Computed values

LuSi2NbO8 (space group I-4m2); DFT (PBE); wavenumber of the lowest-lying optical phonon at the Brillouin zone centre (negative if imaginary): 115.6 cm-1
Mn₅FeGe₂ (space group Amm2, no. 38); PET-OMat-S (machine-learned potential); wavenumber of the lowest-lying optical phonon at the Brillouin zone centre (negative if imaginary): 71.57 cm-1
copper antimony disulfide (CuSbS₂) (space group P3m1, no. 156); PET-OMat-S (machine-learned potential); wavenumber of the lowest-lying optical phonon at the Brillouin zone centre (negative if imaginary): 21.42 cm-1
cubic Laves phase LuAl2 (space group Fd-3m), on the lattice of ScAl2; DFT (PBE); wavenumber of the lowest-lying optical phonon at the Brillouin zone centre (negative if imaginary): 120.6 cm-1